SiO₂ in #12, Al_Si (site 2 of 3), 1 in 12; HLE16; net spin magnetic moment per cell: 1 Bohr magnetons; largest single-site spin moment (m_max): 0.205 Bohr magnetons
double perovskite YBa₂SbO₆, Mo_Sb, 1 in 4; DFT (r2SCAN); net spin magnetic moment per cell: 1 Bohr magnetons; largest single-site spin moment (m_max): 0.616 Bohr magnetons
As2S3 in Pnma, Ge substituting for As (5-fold site), 6.25% Ge; rVV10; net spin magnetic moment per cell: 0.984 Bohr magnetons; largest single-site spin moment (m_max): 0.141 Bohr magnetons
CdMgSTe in #160, Mn_Cd (next to 1 S and 3 Te), 1 in 8; DFT (PBEsol); net spin magnetic moment per cell: 5 Bohr magnetons; largest single-site spin moment (m_max): 4.044 Bohr magnetons
H4MnO2Cl2 in C2/m, neutral Cu interstitial, 36-atom cell; DFT (r2SCAN) (remark: not the ground state); net spin magnetic moment per cell: 19.07 Bohr magnetons; largest single-site spin moment (m_max): 4.404 Bohr magnetons
AlNaFr₂Cl₆ in #225, Pb_Na, 1 in 4; DFT-LDA; net spin magnetic moment per cell: 0.997 Bohr magnetons; largest single-site spin moment (m_max): 0.235 Bohr magnetons
orthorhombic Mn₂Ca₃O₇ in #36, Al_Mn, 25% Al; DFT-LDA (remark: not the ground state); net spin magnetic moment per cell: 7.998 Bohr magnetons; largest single-site spin moment (m_max): 2.461 Bohr magnetons
GaCr₃Zn₂Se₈ in #166, v_Cr×, 28-atom cell; DFT (r2SCAN) (remark: not the ground state; doubtful: the moment doesn't fit the electron count, so bands are partly filled on this k-mesh); net spin magnetic moment per cell: 12.3 Bohr magnetons; largest single-site spin moment (m_max): 3.033 Bohr magnetons
BaH₂At in #8, v_At× (7-fold site), 32-atom cell; BEEF-vdW; net spin magnetic moment per cell: 1 Bohr magnetons; largest single-site spin moment (m_max): 0.019 Bohr magnetons
PbCd3S4 in Pm, neutral Cd vacancy (site 1 of 3), 32-atom cell; r2SCAN+rVV10; net spin magnetic moment per cell: 2 Bohr magnetons; largest single-site spin moment (m_max): 0.580 Bohr magnetons
SrFrF₃ in #221, v_Fr×, 35-atom cell; r2SCAN+D4; net spin magnetic moment per cell: 1 Bohr magnetons; largest single-site spin moment (m_max): 0.057 Bohr magnetons
VTe₄, Mn_V in a sheet, 1 in 4; DFT (r2SCAN) (remark: doubtful: the moment doesn't fit the electron count, so bands are partly filled on this k-mesh); net spin magnetic moment per cell: 7.393 Bohr magnetons; largest single-site spin moment (m_max): 4.311 Bohr magnetons
V₂SrO₅ in #59, Fe_V, 1 in 8; LDA+U (remark: doubtful: the moment doesn't fit the electron count, so bands are partly filled on this k-mesh); net spin magnetic moment per cell: 3.635 Bohr magnetons; largest single-site spin moment (m_max): 3.978 Bohr magnetons
MoMg₃O₆ in #148, Mgᵢ×, 40-atom cell; DFT (PBEsol); net spin magnetic moment per cell: 2 Bohr magnetons
CuSiO3 in Pmma, Bi substituting for Si, 1 in 6; DFT (PBEsol) (remark: not the ground state); net spin magnetic moment per cell: 5 Bohr magnetons; largest single-site spin moment (m_max): 0.686 Bohr magnetons
2H-NiBaO₃, Si_O, 1 in 18; DFT (PBEsol); net spin magnetic moment per cell: 4 Bohr magnetons; largest single-site spin moment (m_max): 0.612 Bohr magnetons
PbCuAsO₄ in #2, Oᵢ×, 28-atom cell; optB88-vdW; net spin magnetic moment per cell: 1.999 Bohr magnetons; largest single-site spin moment (m_max): 0.518 Bohr magnetons
Cu8Ge in I4/mmm, Co substituting for Cu (next to 10 Cu and 2 Ge), 1 in 24; DFT (r2SCAN) (remark: doubtful); net spin magnetic moment per cell: 1.853 Bohr magnetons; largest single-site spin moment (m_max): 1.825 Bohr magnetons
AuBa₂P in #166, v_P×, 28-atom cell; r2SCAN+D3(BJ)-ATM (remark: doubtful: the moment doesn't fit the electron count, so bands are partly filled on this k-mesh); net spin magnetic moment per cell: 1.25 Bohr magnetons; largest single-site spin moment (m_max): 0.022 Bohr magnetons
CoFe₁₁ in #187, Ga_Fe (site 1 of 6), 9.09% Ga; DFT (PBEsol) (remark: doubtful); net spin magnetic moment per cell: 1.303 Bohr magnetons
monoclinic ZrO2 in P21/c, Ru substituting for Zr, 25% Ru; r2SCAN+rVV10; net spin magnetic moment per cell: 2 Bohr magnetons; largest single-site spin moment (m_max): 1.251 Bohr magnetons
monoclinic WO₃ in #14, Y_W (site 2 of 2), 1 in 8; TASK; net spin magnetic moment per cell: 3 Bohr magnetons; largest single-site spin moment (m_max): 0.630 Bohr magnetons
Sn₃TiS₈ in #12, Cr_Sn (site 1 of 2), 1 in 6; r2SCAN+rVV10 (remark: doubtful: the moment doesn't fit the electron count, so bands are partly filled on this k-mesh); net spin magnetic moment per cell: 2.539 Bohr magnetons; largest single-site spin moment (m_max): 2.802 Bohr magnetons
open-framework Si (Si24), Zn_Si (site 1 of 3), 1 in 60; TM (remark: doubtful: the moment doesn't fit the electron count, so bands are partly filled on this k-mesh); net spin magnetic moment per cell: 1 Bohr magnetons; largest single-site spin moment (m_max): 0.163 Bohr magnetons
Sc7GaN8 in C2/m, neutral Sc vacancy (site 4 of 4), 32-atom cell; DFT (PBEsol) (remark: doubtful); net spin magnetic moment per cell: 0.245 Bohr magnetons; largest single-site spin moment (m_max): 0.043 Bohr magnetons
V₄SrO₁₀ in #2, Na_V (site 2 of 4), 1 in 8; DFT (PBEsol); net spin magnetic moment per cell: 0.000 Bohr magnetons; largest single-site spin moment (m_max): 0.618 Bohr magnetons
2H-AlCuO₂, Se_Al, 1 in 8; DFT-LDA (remark: doubtful); net spin magnetic moment per cell: 0.002 Bohr magnetons; largest single-site spin moment (m_max): 0.000 Bohr magnetons
Rb₂TeO₄ in #139, v_Rb×, 35-atom cell; DFT (PBEsol); net spin magnetic moment per cell: 1 Bohr magnetons; largest single-site spin moment (m_max): 0.064 Bohr magnetons
Ga₅As₃Se₃ in #25, Ge_As (site 1 of 2), 1 in 12; DD-RSH-CAM (remark: doubtful); net spin magnetic moment per cell: 0.000 Bohr magnetons; largest single-site spin moment (m_max): 0.000 Bohr magnetons
stannite-type SnZnCu₂S₄, Ru_Cu, 1 in 8; MS0; net spin magnetic moment per cell: 2.927 Bohr magnetons; largest single-site spin moment (m_max): 1.835 Bohr magnetons
antiperovskite Ca3SnO in Pm-3m, P substituting for Sn, 1 in 8; rev-vdW-DF2 (remark: doubtful); net spin magnetic moment per cell: 0.001 Bohr magnetons; largest single-site spin moment (m_max): 0.000 Bohr magnetons
WMn₃O₆ in #148, Mo_W (site 1 of 2), 1 in 4; PBEsol+SOC (remark: not the ground state); net spin magnetic moment per cell: 59.96 Bohr magnetons; largest single-site spin moment (m_max): 4.370 Bohr magnetons; magnitude of the largest atomic orbital magnetic moment: 0.036 Bohr magnetons